First-principles data

With RPBE//rev-vdW-DF2, we obtain for the conversion of adsorbed CHCHCHCHCHCH and adsorbed oxygen into adsorbed CHCHCHCCHCH and adsorbed OH on Rh(100) an activation barrier from the separately adsorbed reactants of 1.66 eV. With DFT-PBEsol, we obtain for Ruddlesden-Popper Sr₅Ti₄O₁₃ with 1 La_Sr + 1 Na_Sr in a supercell of 2 formula units (lowest-energy configuration located, stress-free, space-group symmetry P1, ideal Ruddlesden-Popper axes with a ≤ b, clamped single domain at 0 K) (remark: the same calculation in r2SCAN+rVV10 missed its lab check; a very soft mode makes the permittivity uncertain along one axis; functionals disagree on whether it's polar; the cell is polar, so this may be a frozen ferroelectric's response; its symmetry isn't settled) a mean static permittivity of 270, a static permittivity along a of 486, a static permittivity along b of 295 and a static permittivity along c of 29.9. Calculations on Zn on Al's site next to Zn on Al's site in wurtzite AlN (P63mc) (charge +1, spin 3/2, about Cs symmetry, nucleus: N with 3 Al at 1.87 to 1.91 Å and 1 Zn at 1.98 Å, 3.26 Å from the atom with the most spin, mean of 2 alike) with DD-PBE0 on HSE06 geometries yield an isotropic ¹⁴N hyperfine coupling a of 2.95 MHz, an axial ¹⁴N hyperfine coupling b (A∥ = a + 2b) of 3.72 MHz, a quadrupole coupling eQVzz/h of ¹⁴N of 2.39 MHz and a net spin on the atom (in its Voronoi cell) of 0.246 electrons. Calculations on ZB ZnO containing 16.7% sodium and 16.7% yttrium (cation basis) (stress-free, Zn₃₂Na₈Y₈O₄₈ SQS supercell, one configuration) with DFT (LDA) (remark: not checked against measurements) yield an energy relative to the wurtzite phase of 28.8 meV per formula unit. With r²SCAN ΔSCF on r²SCAN+rVV10 geometries, we obtain for an N atom (bonded to 2 C and Zr; one of 2 alike) of intact adsorbed Zr(NMe2)4 on fluorinated monoclinic HfO₂(-111) with a surface F density of 18.3 × 10¹⁴ cm⁻² (θ = 0.76 nm⁻²) (remark: not checked against measurements; the surface is metastable, as it has a lower form; a bond of the surface opens) a core-level N 1s binding-energy shift (relative to N bonded to 2 C and Zr in gaseous Zr(NMe2)4) of 1.55 eV, an initial-state part of the N 1s shift (relative to N bonded to 2 C and Zr in gaseous Zr(NMe2)4) of 2.49 eV and a final-state (screening) part of the N 1s shift (relative to N bonded to 2 C and Zr in gaseous Zr(NMe2)4) of -0.94 eV. Calculations on interstitial H in amorphous In-W-Zn oxide (In:W:Zn = 3:1:2) (155-atom sample no. 5) with HSE06 + transition-state theory with r²SCAN prefactors (remark: a learned potential made the glass; the activation energy is too high, to judge by measurements on In-Ga-Zn oxides) yield a log10 of the defect's diffusivity in cm²/s (at 100 °C, Fermi level at the conduction band minimum, with trapping at charge -1) of -28.9, a log10 of the defect's diffusivity in cm²/s (at 200 °C, Fermi level at the conduction band minimum, with trapping at charge -1) of -23.1, a log10 of the defect's diffusivity in cm²/s (at 300 °C, Fermi level at the conduction band minimum, with trapping at charge -1) of -19.2 and a log10 of the defect's diffusivity in cm²/s (at 400 °C, Fermi level at the conduction band minimum, with trapping at charge -1) of -16.5. Calculations on the aqueous cleavage of the Zr-N bond of ZrF3-NH2 (a cluster model of the oxidised surface of a nitride of Zr) by HF2⁻ (3 further explicit waters, etchant at 1 mol/L, a path on which the metal first binds the new group) with DLPNO-CCSD(T)/CBS//B3LYP-D4 plus ωB97M-V/SMD solvation (remark: this method missed its lab check; includes the metal's uptake of water; the metal may hold too few waters) yield a Gibbs energy of the reactant complex relative to the separated reactants (25 °C) of -143.1 kJ/mol, a Gibbs energy of the first transition state relative to the separated reactants (Zr-F forms and H transfer, 25 °C) of -116.7 kJ/mol, a Gibbs energy of the first intermediate relative to the separated reactants (with the bond whole and a new group other than water on the metal, 25 °C) of -176.6 kJ/mol, a Gibbs energy of the second transition state relative to the separated reactants (Zr-F forms, 25 °C) of -153.7 kJ/mol, a Gibbs energy of the second intermediate relative to the separated reactants (with the bond whole and a new group other than water on the metal, 25 °C) of -218.9 kJ/mol and a Gibbs energy of the third transition state relative to the separated reactants (Zr-N breaks, 25 °C) of -170.3 kJ/mol. Calculations on one impact of a neutral 25 eV Ar atom on GaN(0001) carrying 3 Cl per 4 outermost Ga (θin = 0°, aimed 0.1 Å from the topmost atom, here Cl, along a line 0.13 Å from Cl 2.1 Å above the top and 0.40 Å from Ga in the top level, surface at 0 K) with r²SCAN molecular dynamics (remark: the total energy wasn't well conserved; one trajectory, not a mean) yield a greatest recoil energy of any of the slab's N atoms of 1.47 eV, a greatest recoil energy of any of the slab's Ga atoms of 14.90 eV and a greatest recoil energy of any of the slab's Cl atoms of 10.25 eV. Calculations on pseudomorphic aluminum on the bare (100) face of cubic-phase TaN with RPBE (remark: the same calculation in r2SCAN+rVV10 missed its lab check on wetting; depends on the slab's thickness, as the crystal is unstable; includes a change of the substrate itself; a soft, vacancy-free slab, unlike the real crystal) yield an energy per atom to add monolayer 1 from the unstrained bulk metal (negative if it wets) of 0.06 eV, an energy per atom to add monolayer 2 from the unstrained bulk metal of 0.09 eV and a change in surface energy from the first monolayer, against the bulk metal of 0.09 J/m². With DFT-r2SCAN, we obtain for the N_Si–H complex near the Si(001)/Si₄O₅N₂ interface (7.3 Å on the silicon side of interface no. 1) (remark: one site in one model; the passivant doesn't stay bonded at the defect; not checked against measurements) a passivation reaction energy (negative if exothermic) exchanging atoms with H2 molecules (Fermi level at mid-gap of Si) of -0.56 eV. Calculations on the reaction Al(CH3)2Cl* → Al(CH3)2* + Cl* on Al-terminated θ-CuAl2(001) precovered with 3.8 (Cp) per nm² (slab area 1.83 × 10⁻¹⁴ cm² per cell) with harmonic transition-state theory on r²SCAN+rVV10//rev-vdW-DF2 (remark: the same calculation in rev-vdW-DF2 missed its lab check on clean surfaces' barriers; the barrier may be far too high, as the path may not begin at the reactant's lowest pose; the surface itself rearranges; the layer rearranges into a higher form than its reference, and a lower one may exist; the search may have missed a lower arrangement of the layer; any barrier to entering the layer is left out; only an estimate, as no saddle converged; may be too fast, as any rise to the separated fragments isn't counted) yield a log10 of the reaction probability per collision from the gas (300 °C, if the layer doesn't block it) of -9.0. With DFT-PBEsol, we obtain for the band of the antisymmetric Si-O stretch of O bonded to two Si (one mode per cell) at the reacting site before the step O-SiMe3* + ZnEt2 → O-ZnEt* + SiMe3Et (earlier: SiMe3(NMe2) binds at O-H and loses NMe2 as HNMe2) on α-cristobalite SiO2(101) with 4.9 single silanols per nm² (1.6 nm² cell) a mean length of the stretching bonds of 1.637 Å. With RPBE + harmonic transition-state theory on rescaled rev-vdW-DF2 geometries and vibrations, we obtain for fluorine ingress at the Co/Si-terminated (110) face of CoSi₂ (9.9 at./nm² of adsorbed F (8 per simulation cell), weakest-bound atom migrating from the shallower (≤ 2.15 Å) to the deeper (2.15–4.3 Å) subsurface region, most stable site in each, others as surface spectators) (remark: not checked against measurements; the shallow and deep sites lie at nearly one depth; the layer reconstructs the surface, and other reconstructions may be lower) a log10 of the rate constant in s⁻¹ (200 °C) of 6.4, a log10 of the rate constant in s⁻¹ (300 °C) of 7.5 and a log10 of the rate constant in s⁻¹ (400 °C) of 8.3. Calculations on the gas-phase reaction Mo(CO)5 + C6H5OH → MoH(OC6H5)(CO)5 (second reactant: a molecular model of a phenolic hydroxyl; surface modeled: an oxidised carbon mask, or a resist) with ωB97X-D3(BJ) (remark: the path may end in a higher isomer of the product) yield a zero-point contribution to the reaction enthalpy of -8.4 kJ/mol. Calculations on W(CO)₆ adsorbed on CH₃-terminated Si(111), with one CH₃ on each top Si atom (adsorbed without dissociation, 0.87/nm²) with RPBE-D3//r²SCAN+rVV10 (remark: not checked against measurements) yield an adsorption energy (negative if bound) of -0.33 eV. With DFT-r2SCAN, we obtain for a Zn atom (bonded to 4 O; 2.77 Å from the defect) at an O vacancy with one H 3.9 Å away (charge -1; as H on metal; the missing O was bonded to 1 Ga and 3 Zn; the metals nearest to the vacant site are Ga at 1.6 Å, Zn at 1.6 Å, Ga at 2.0 Å, Ga at 3.2 Å and Ga at 3.3 Å) in amorphous In-Ga-Zn oxide (In:Ga:Zn = 1:3:2) (remark: not checked against measurements; a learned potential made the glass; it may ionize in a larger cell; metals trap two of the electrons, and in HSE06 such forms are almost never as stable as charge +1; without the cell's charged background, about 0.2 eV higher per unit of positive charge; with the core hole its sign may differ) an initial-state Zn 1s binding-energy shift (relative to its element's mean in the defect-free film) of 0.56 eV and an initial-state Zn 1s binding-energy shift (relative to the same atom without the defect) of 0.02 eV. Calculations on the reaction Si2H6* + F* → SiH3SiH2* + HF* on Si-terminated IrSi(011) (axes b < a < c) precovered with 5.1 F per nm² (slab area 1.57 × 10⁻¹⁴ cm² per cell) with rev-vdW-DF2 (remark: this method missed its lab check on clean surfaces' barriers; the barrier may be too high, as the path starts above the reactants' lowest state; the saddle has no imaginary mode on a rigid slab; the clean surface's value is doubtful; DFT didn't follow the whole path) yield an energy of the transition state less that on the clean surface, both relative to the gas of 1.61 eV. With HSE06 on r²SCAN geometries, we obtain for an O atom (bonded to 2 In and 2 Zn; 2.60 Å from the defect) at an O vacancy (charge 0; the missing O was bonded to 1 In and 2 Ga; nearest metals Ga at 1.5 Å, Ga at 1.8 Å, In at 2.9 Å, In at 2.9 Å and Zn at 3.2 Å) in amorphous In-Ga-Zn oxide (In:Ga:Zn = 1:2:1) (remark: such values missed their lab check; a learned potential made the glass) a quadrupole coupling C_Q of ¹⁷O of 2.78 MHz. With rev-vdW-DF2 on r²SCAN+rVV10 geometries, we obtain for one Kr atom in amorphous Al2SiO5 (at one cell's lowest site, centred 2.55 Å from the nearest atom of the undisturbed glass, closest contact Kr to O 2.78 Å) (remark: not checked against measurements; a learned potential made the glass) a solution energy (from the free gas, negative if bound) of 0.48 eV. With rev-vdW-DF2, we obtain for the surface step CH₃OH* + F* → CH₃O* + HF* on an Ir(211) slab carrying 12.8 preadsorbed F atoms per nm² (slab area 1.09 × 10⁻¹⁴ cm² per cell) (remark: this method missed its lab check on clean surfaces' barriers; the layer rearranges into a higher form than its reference, and a lower one may exist; the top lies below the separated reactants or products) an activation barrier from the separately adsorbed reactants of 0.64 eV. Calculations on the surface reaction [CH₃][N]1[Si]2[N]([CH₃])[C]12[CH₃]* → cyclo[C(CH₃)N(CH₃)SiN(CH₃)]* on the (111) facet of Ni with optB88-vdW//rev-vdW-DF2 (remark: the same calculation in rev-vdW-DF2 missed its lab check; an earlier saddle may be higher; further bonds break past the saddle) yield an activation barrier from the adsorbed reactant of 0.87 eV. With harmonic transition-state theory on r²SCAN+rVV10//rev-vdW-DF2, we obtain for H₂O₂* → 2 OH* over molybdenum(110) bearing 2.3 (EtCp) per nm² (slab area 1.75 × 10⁻¹⁴ cm² per cell) (remark: the same calculation in rev-vdW-DF2 missed its lab check on clean surfaces' barriers; any barrier to entering the layer is left out; no saddle, as the path falls straight to the products) a log10 of the reaction probability per collision from the gas (300 °C, if the layer doesn't block it) of 0.0. Calculations on N on O's site next to N on O's site in alpha-quartz GeO2 (P3121) (charge +1, spin 1/2, about C1 symmetry, nucleus: N with 1 N at 1.35 Å and 2 Ge at 1.92 to 1.96 Å, part of the defect, 1.35 Å from the atom with the most spin) with DFT-HSE06 yield a principal ¹⁴N hyperfine value (smallest in size) of 1.48 MHz, a principal ¹⁴N hyperfine value (middle in size) of 2.21 MHz, a principal ¹⁴N hyperfine value (largest in size) of 73.8 MHz and a core-polarization part of the isotropic ¹⁴N hyperfine coupling of -24.0 MHz. Calculations on an ordered monolayer of the phosphonic acid C6H7O3P (R-PO(OH)2 → RPO3H* + ½ H2, R = phenyl) on adsorbate-free Nb(110) surface (grafting density 3.72 molecules/nm², 2 per simulation cell) with BEEF-vdW on rev-vdW-DF2 geometries (remark: this kind of calculation missed its lab check; such changes were mostly too negative; a ring has leant over, and binds through its carbons; a proton has passed between the heads, so the equation gives their average form) yield a change in work function on coating of -1.06 eV. Calculations on one F atom on free-standing monolayer h-BN with a four-atom hole (one N and its three neighbours) with transition-state theory on rev-vdW-DF2 on r²SCAN+rVV10 geometries (remark: not checked against measurements; bonds of the sheet break open; a lower site may be missing; only between two bound sites, not for getting free; leaving the opening costs more; rough, by a factor of ten or more; no tunnelling) yield a log10 of the rate of crossing the barrier through the sheet in s⁻¹ (from where it lands, 25 °C) of 1.7 and a log10 of the rate of crossing the barrier through the sheet in s⁻¹ (from where it lands, 400 °C) of 7.8. With DD-RSH-CAM, we obtain for Cr on Al's site in luzonite Ga3AlAs4 (P-43m) (an ordered alloy) (remark: this method missed its lab check on levels) an emission width at 300 K (electron capture at charge 0) of 0.23 eV. Calculations on the etch step *Re + *O → ReO(g) (the Re is an adatom, and takes O from the terrace) on Re(0001) with its terrace covered by 1.0 O per nm² (periodic surface cell, 1.05 nm² in area) with rev-vdW-DF2//r²SCAN+rVV10 (remark: not checked against measurements) yield a reaction energy (to the adsorbed products, before desorption) of 1.08 eV and a reaction energy (to the adsorbed product in its lowest form found) of 0.82 eV. With r²SCAN+rVV10, we obtain for the reaction Si-O + HCl → Si-Cl + H-O of one molecule with one Si-O bond in a-SiOCN (11 at.% H, Si₄₀O₄₀N₁₈C₁₀H₁₄ supercell) (attack at the Si of one SiO4 unit, 1.6 Å bond taken as typical, leaving O shared by 2 Si with a bridging angle of 142°) (remark: the glass is a bond-switching model; the attacked bond doesn't fully break) a zero-point correction to the transition-state energy (relative to the free gas and the empty glass) of 0.11 eV and a zero-point correction to the reaction energy (from the free gas and the empty glass) of 0.13 eV. Calculations on Ta on In's site in InAl3P4 (P-43m) (an ordered alloy) with DD-RSH-CAM yield a distance from the Ta atom to its nearest neighbour, P (charge +2) of 2.40 Å, a displacement of the Ta atom from the lattice site (charge +2) of 0.02 Å, a distance from the Ta atom to its nearest neighbour, P (charge +1) of 2.42 Å, a displacement of the Ta atom from the lattice site (charge +1) of 0.02 Å, a distance from the Ta atom to its nearest neighbour, P (charge 0) of 2.44 Å and a displacement of the Ta atom from the lattice site (charge 0) of 0.01 Å. Calculations on HF/H₃O⁺-mediated cleavage of the Sn–N bond in aqueous solution (oxidised tin nitride surface modelled as a Sn(OH)₃-NHSn(OH)₃ cluster) (3 extra explicit H2O, [preassociated etchant] = 1 M, via initial coordination of the entering group to the metal) with r²SCAN-D4/SMD//B3LYP-D4 (remark: this method missed its lab check; the change with temperature is unreliable; the metal has fewer neighbors than in many solids, so may react far more easily than its film; the metal may hold too few waters; ωB97M-V's barriers on metals are below measured ones; forms with a further bridge, which can be much lower, were left out) yield a log10 of the Eyring rate per bond in s⁻¹ (80 °C, 1 mol/L of preassociated etchant) of 1.1. Calculations on the reaction H₂* → 2 H* on Al/Ir-terminated IrAl(110) precovered with 11.7 H per nm² (slab area 1.02 × 10⁻¹⁴ cm² per cell) with r²SCAN+rVV10//rev-vdW-DF2 (remark: not checked against measurements) yield a reaction energy (each species adsorbed separately) of -1.33 eV. With LAK on r²SCAN geometries, we obtain for a Ga atom (with a share of the trapped electrons; neighbours O at 1.92, 1.95 and 1.96 Å; nearest metal Zn at 2.43 Å; 3.13 Å from the defect) at interstitial H (charge -1; as a hydroxyl; nearest metals Ga at 2.3 Å, Ga at 2.4 Å, Ga at 2.6 Å, Zn at 2.7 Å and Ga at 3.1 Å) in a-Ga-Zn-O (cation ratio Ga:Zn = 5:1) (remark: such values missed their lab check; a learned potential made the glass; metals trap two of the electrons) a quadrupole coupling C_Q of ⁷¹Ga of -23.1 MHz and a field-gradient asymmetry η of 0.23.